DFT results

With HSE06, we obtain for Ag substituting for Sr in SrSc2Te4 (P21/m) (1 in 4) a calculated widest gap near the Fermi level of 0.753 eV and a calculated gap between filled and empty levels of 0.000 eV.

Calculations on an As dopant on a Se site in Cu2HgSiSe2Te2 (#5) (1/8 substitution) with HSE06 yield a calculated widest gap near the Fermi level of 0.626 eV and a calculated gap between filled and empty levels of 0.000 eV.